Calculated properties

Calculations on a neutral Zn vacancy (V(Zn)) in MgZnS2 (#115) (Zn-rich) with r²SCAN+rVV10 yield a formation energy of 5.0 eV.